Calculated properties

When the (100) surface plane of orthorhombic CaPd2As (space group Pnma) is calculated with DFT-r2SCAN, the electron work function is 2.7 eV.